Compound; Symmetry; Theory; V/N [Å^3/atom]
cubic Cs2NaAcH6; Fm-3m, No. 225; r²SCAN; 22.5
orthorhombic Cs3CaSn2Br9; Ima2, No. 46; r2SCAN+rVV10; 37.4
triclinic Ca2Mo3O8; P-1, No. 2; r2SCAN+U+rVV10; 13.3
Ni17Rh2O20; P-1; r2SCAN+U; 9.5
NaCaSb; P-62m; r2SCAN+rVV10; 28.5
trigonal CsRb3InHf2ZrSbO12; P3m1, No. 156; GGA-PBEsol; 14.4
tetragonal RaBa3SrO(O2)4; P4/nmm, No. 129; r²SCAN; 17.1
orthorhombic Cd2ZnS3; Cmc21, No. 36; r2SCAN+rVV10; 22.9